When rock-salt AlN with 12.5% Hf substitution and 4.17% compensating cation vacancies (both per cation site) (σ = 0, single SQS configuration, Al₄₀Hf₆N₄₈) is calculated with HSE06 on r²SCAN+rVV10 geometries (remark: this method missed its lab check), the computed energy gap (counting any defect levels) is 3.45 eV. When a C atom (in C4H12NSi; bonded to 2 H, N and C; one of 2 alike) of the adsorbed product of the step O-H* + SiH2(NEt2)2 → O-SiH2(NEt2)* + HNEt2 on α-Al₂O₃ (0001) (hydroxylated, bridging OH: 15.3 nm⁻²) (θ = 0.73 nm⁻²) is calculated with PBEsol ΔSCF on r²SCAN+rVV10 geometries (remark: not checked against measurements; the product may have lower forms), the core-level C 1s binding-energy shift (relative to C bonded to 2 H, N and C in gaseous SiH2(NEt2)2) is -1.08 eV.